Within r²SCAN, trigonal Al2Ti4CN (P-3m1) is found to have a shear modulus μ of 122 GPa and a Young's modulus (Y) of 291 GPa. In the lab, Ti2AlC0.5N0.5 (alloy, MAX phase, hexagonal, P63/mmc) shows a shear modulus of 123 GPa and a Young's modulus of 290 GPa.
monoclinic Hf4Y3N8 (C2/m) was studied in r²SCAN, where its shear modulus μ equals 148 GPa and its Young's modulus (Y) equals 357 GPa.